Simulation summary

t-phase Hf$_{0.5}$Zr$_{0.5}$O$_{2}$ (space group P42/nmc) with 6.25 cation% Si, on a (001) polar-phase template at -2% epitaxial strain, in its own energetically favored orientation, one Hf$_{15}$Zr$_{15}$Si$_{2}$O$_{64}$ quasirandom configuration by DFT (PBEsol) (remark: not checked against measurements; the tetragonal cell is distorted, and is tetragonal only on average) → mean electronic dielectric constant 5.17
orthorhombic WB by HSE06 hybrid DFT (remark: not checked against measurements) → ballistic-limit conductance per cross-sectional area, current crossing the (111) plane 1.03 ×10¹⁵ S/m², mean ballistic G/A, averaged over all planes 1.02 ×10¹⁵ S/m²
(Ca, Ti)-codoped w-AlN with Ca on 8.33% and Ti on 8.33% of cation sites, zero pressure, single Al$_{40}$Ca$_{4}$Ti$_{4}$N$_{48}$ SQS realization, uniform (no nucleation or domain walls) switching through the layered hexagonal structure by r²SCAN+rVV10 (remark: not checked against measurements) → polarisation switching barrier 183.9 meV per formula unit, end-point energy difference of the switching path (final minus initial) at fixed dopant arrangement 15.3 meV per formula unit, spontaneous polarisation along c, taken as half the switched charge 126.8 μC/cm2
surface-hydroxylated (0001) α-Al$_{2}$O$_{3}$ (areal density of bridging OH = 15.3 nm⁻²), C atom (in a molecule with no bond to the surface; bonded to 3 H and O) of intact adsorbed MeOH, adsorption density 0.73 nm⁻² by r²SCAN ΔSCF on r²SCAN+rVV10 geometries (remark: not checked against measurements) → C 1s ΔBE vs. C bonded to 3 H and O in MeOH gas -1.44 eV, initial-state part of the C 1s shift (relative to C bonded to 3 H and O in gaseous MeOH) -0.36 eV, final-state (screening) part of the C 1s shift (relative to C bonded to 3 H and O in gaseous MeOH) -1.08 eV
rhombohedral YOF (R-3m, rhombohedral), Si-on-F substitution by r²SCAN with HSE06 band edges (remark: a charge may not be stable; the host's gap may be too narrow) → (−2/−1) double acceptor level above the valence band 5.37 eV, (−2/−1) double acceptor level below the conduction band 1.27 eV
interstitial hydrogen in the subsurface region of stepped Ru(10-15), energetically most favourable site 2.15–4.3 Å into the slab, at 1.0 H atoms per square nanometre by rev-vdW-DF2 → H vib. freq. (fixed host, min. of 3 modes) 825 cm⁻¹, median of the three hydrogen vibration frequencies in the rigid-lattice approximation 915 cm⁻¹, H vibrational frequency (highest of three modes, frozen lattice) 933 cm⁻¹
4H-SiC (P6$_{3}$mc, hexagonal), B-on-Si substitution, 4H polytype, charge 0, spin 1/2, on the hexagonal site of Si, about Cs symmetry, nucleus: C with 1 B at 1.66 Å and 3 Si at 1.90 to 1.92 Å, 3.14 Å from the atom with the most spin by HSE06 hybrid DFT → A$_{iso}$(¹³C) 7.54 MHz, b(¹³C) (where A∥ = a + 2b) 3.78 MHz, Voronoi spin population of the atom 0.032 electrons, spin-up minus spin-down s occupation in the atom's PAW sphere 0.002 electrons, p-projected spin magnetization within the atom's PAW sphere 0.019 electrons
interstitial H in amorphous In-Ga-Zn oxide (In:Ga:Zn = 2:1:1), 171-atom sample no. 4, Fermi level at the conduction band minimum, against ½H2 by HSE06 (relaxed in HSE06) (remark: a learned potential made the glass; not checked against measurements) → formation energy E^f[X^q] of the lowest-energy site, q = +1 -1.15 eV, ΔE$_{f}$(q = -1) at the lowest-energy site, with q = -1 limited to the hydride 0.59 eV
a vacancy of O at the 180° domain wall on (100) in polar orthorhombic (Pca21) Hf0.5Zr0.5O2, with the tetragonal pattern kept and the polar layers in register, cations ordered in planes that alternate along c, charge 0, defect at (0.25, 0.75, 0.25) of the non-polar parent's cell, 3-fold O site, one defect per 51 Å² of wall, wall moving with oxygen staying in its cation tetrahedron by r²SCAN on r²SCAN+rVV10 geometries (remark: not checked against measurements; the wall slides freely from some places; the fixed cell favours places midway through a step; depends on the cell's width) → domain-wall step barrier through the defect, easier direction 0.058 eV, E$_{a}$ for the wall step through the defect, harder direction 0.069 eV, overall energy barrier for the domain wall to pass the defect, easier direction 0.426 eV, overall DW propagation barrier across the defect site (harder direction) 0.447 eV
SiGe (F-43m) with Tl on 3.12% of the Si sites (7.3×10²⁰ cm⁻³), ordered alloy, periodic array of neutral dopants, at the undoped r2SCAN lattice, no spin-orbit coupling by LAK on r²SCAN geometries (remark: not checked against measurements) → change in energy with doping of the lowest level arising from valence band edge splitting -0.650 eV, spectral weight (SW) of the lowest of the levels split from the top of the valence band 18 %, change in energy with doping of the next-to-lowest level arising from valence band edge splitting 0.245 eV, spectral weight of the second-lowest sublevel of the split valence band edge 80 %
AlN(10-10), with one OH on each top Al and one H on each top N, C atom (in C3H9Si; bonded to 3 H and Si; one of 3 alike) of the adsorbed product of the step O-H* + SiMe3(NMe2) → O-SiMe3* + HNMe2, coverage 1.08 per nm² by PBEsol ΔSCF on r²SCAN+rVV10 geometries (remark: not checked against measurements; the surface is metastable, as it has a lower form; the product may have lower forms) → ΔE$_{B}$(C 1s) relative to C bound to one Si and 3 H in gaseous (CH3)3SiN(CH3)2 -0.99 eV
wurtzite ZnO (P63mc), Li on Zn's site next to Si on Zn's site, charge +1, atom: Si with 4 O at 1.64 to 1.67 Å, part of the defect by HSE06 ΔSCF on r²SCAN geometries (remark: such values missed their lab check; the frozen core may make Si's shifts 10 to 20% too large) → Si 2p core-level binding energy shift relative to substitutional Si on the Zn site in charge state +2 -0.50 eV
gaseous Sn(SiH3)4, name: tetrakis(silyl)tin by binary-encounter-Bethe (BEB) theory on Hartree-Fock orbitals with an ωB97M-V threshold (remark: not checked against measurements) → total cross section for ionization by electron impact at 10 eV 0.594 Å², total cross section for ionization by electron impact at 12 eV 2.14 Å², total cross section for ionization by electron impact at 15 eV 5.29 Å², total cross section for ionization by electron impact at 20 eV 11.1 Å², total cross section for ionization by electron impact at 30 eV 18.4 Å², total cross section for ionization by electron impact at 50 eV 22.3 Å²
bilayer of WSSe (Se-W-S from the bottom) on MoSSe (S-Mo-Se from the bottom) sliding from AbA BcB to AbA CaC stacking, stacking order: bottom → top, anions: uppercase, in-plane lattices: strained to match by DFT-LDA (remark: not checked against measurements) → maximum interlayer shear stress for sliding out of AbA CaC stacking 545 MPa
(100) facet of HfF$_{4}$, reaction HfH2* + F* + SiH4(g) → HfH3* + SiH3F(g) at a top Hf atom (originally bonded to 6 F), 1.52 nm² slab cell by rev-vdW-DF2//r²SCAN+rVV10 (remark: not checked against measurements) → reaction energy ΔE for taking up the ligand 0.97 eV
bare Cu(111) versus amorphous Si3N4 with 4.3 NH2 and 4.3 NH per nm², initial uptake of HfCl4 after the inhibitor pivalic acid (100 Pa; a full layer wherever it stays), precursor at 10 Pa by transition-state theory on r²SCAN+rVV10 (no better than guessing on published processes) (remark: this method missed its lab check on sticking probabilities; first steps on ideal surfaces, not a film's selectivity; one patch of a glass that a learned potential made; the limits are for a further step that takes 1 s or no time; the slab has a lower form; this approach missed its lab check on selectivity; uptake on Cu(111) is rough; uptake on Si3N4 may be too low) → log10 uptake-rate ratio, Cu(111) over Si$_{3}$N$_{4}$, at 150 °C (lower bound) 30.6, log10 uptake-rate ratio, Cu(111) over Si$_{3}$N$_{4}$, at 250 °C (lower bound) 24.9, log10 uptake-rate ratio, Cu(111) over Si$_{3}$N$_{4}$, at 350 °C (lower bound) 21.2, orders of magnitude by which uptake on Cu(111) is faster than on Si$_{3}$N$_{4}$ at 150 °C, upper limit 36.2, orders of magnitude by which uptake on Cu(111) is faster than on Si$_{3}$N$_{4}$ at 250 °C, upper limit 29.8, orders of magnitude by which uptake on Cu(111) is faster than on Si$_{3}$N$_{4}$ at 350 °C, upper limit 25.5
the transition state of the gas-phase protolysis MnCp2 + N2H4 → Mn(NH2NH)Cp + CpH, sextet path by ωB97X-D3(BJ) → breaking manganese–carbon bond distance 2.55 Å, Mn-C Mayer bond order (breaking bond) 0.52, breaking hydrogen–nitrogen bond distance 1.54 Å, H-N Mayer bond order (breaking bond) 0.25, distance between the Mn and N atoms of the bond being made 2.02 Å, Mayer bond order of the forming Mn-N bond 0.66
Ir(111) (clean surface), Pt atom (bonded to 6 C) of intact adsorbed Pt(MeCp)Me3, adsorption density 0.98 nm⁻² by RPBE ΔSCF on r²SCAN+rVV10 geometries (remark: its lab check passed, but had no case like this; its calibration, in a metal, may not carry over; a charge-transfer final state, so the main line may lie higher; less sure for a transition metal in a compound) → E$_{B}$(Pt 4f7/2) (E$_{F}$ = 0, calibrated to one experimental line) 73.06 eV
AsFCl⁻ + F dissociation channel of electron attachment to an isolated AsF$_{2}$Cl molecule by ωB97M-V//ωB97X-D3(BJ) (remark: not checked against measurements) → 0 K thermochemical threshold energy 3.26 eV
C$_{2}$H$_{6}$ on the bare rhodium (111) surface, non-dissociative adsorption, θ = 1.01 nm⁻² by r²SCAN+rVV10 → net charge of the adsorbed species by Bader partitioning 0.00 e, work function change upon adsorption -0.44 eV
D1a MoNi$_{4}$, crystal structure from r2SCAN by r²SCAN + spin-orbit coupling + Boltzmann transport with a constant relaxation time (remark: the same calculation in r2SCAN missed its lab check on Hall coefficients for a constant mean free path) → low-field Hall coefficient R$_{0}$ for H ∥ a at T = 295 K 3.41 ×10⁻¹⁰ m³/C, ordinary part of the weak-field Hall coefficient at 295 K for H//c (R$_{H}$ < 0 if electron-like) 0.629 ×10⁻¹⁰ m³/C, orientation-averaged normal Hall coefficient at 295 K (low field, negative for n-type conduction) 2.48 ×10⁻¹⁰ m³/C
cubic LiIrAl$_{2}$ (Fm-3m, cubic), monocrystalline with (110) top facet, current flow in the plane of that facet and normal to [1-10], zero surface specularity by r²SCAN + a Boltzmann size-effect model (remark: not checked against measurements; its bulk resistivity comes from a calculation that missed its lab check) → 295 K resistivity of a 5 nm-thick film 18.9 micro-ohm cm, 295 K resistivity of a 10 nm-thick film 14.5 micro-ohm cm, 295 K resistivity of a 20 nm-thick film 12.1 micro-ohm cm
amorphous In-Ga-Zn oxide (In:Ga:Zn = 2:1:2), In atom (bonded to 6 O; to 5 O without the defect; 2.50 Å from the defect) at interstitial H (charge -1; as a hydroxyl; nearest metals Zn at 2.3 Å, In at 2.5 Å, Zn at 2.5 Å, In at 2.6 Å and Ga at 2.7 Å) by r2SCAN meta-GGA (remark: not checked against measurements; a learned potential made the glass; it may ionize in a larger cell; metals trap two of the electrons, and in HSE06 such forms are almost never as stable as charge +1; includes a lasting rearrangement of the glass; without the cell's charged background, about 0.2 eV higher per unit of positive charge; with the core hole its sign may differ) → initial-state contribution to the In 1s binding energy shift from the average over In atoms in the defect-free film 0.31 eV, initial-state ΔBE(In 1s) vs. the same atom without the defect 0.12 eV
elementary step Pt(CH$_{2}$)(CH$_{3}$)* → Pt(CH$_{3}$)* + CH$_{2}$* on Si-terminated PtSi(011) (b < a < c setting) by harmonic transition-state theory on rev-vdW-DF2 (remark: this method missed its lab check on barriers) → log10 of the forward rate constant in s⁻¹ at 200 °C 8.4, log10 of the forward rate constant in s⁻¹ at 300 °C 9.2, log10 of the forward rate constant in s⁻¹ at 400 °C 9.7, 300 °C reverse rate constant per site at unit coverages, log10(k/s⁻¹) 9.3